Simulation summary

DD-r²SCAN run on α-Al2O3 [R-3c], Ge on Al's site next to a vacancy of O, net spin 1 μB at charge 0 and 0 μB at charge -1 (remark: such barriers missed their lab check, and real ones can be far lower) finished: classical capture barrier from the configuration-coordinate curves (electron capture at charge 0) = 0.49 eV, Marcus capture barrier (electron capture at charge 0) = 0.41 eV